Within WC, anti-CdI2-type Ta2C is found to have a D(E) averaged from about 0.4 eV below to about 0.4 eV above EF of 0.274 states/eV per atom.
A neutral Mg-on-Zn antisite (site 3 of 4) in trigonal MgZn2O3 [P3m1, trigonal] (36-atom cell, from the pure elements) was studied in LDA (remark: doubtful: it includes the strain energy of another functional's geometry), where its formation enthalpy equals -2.46 eV.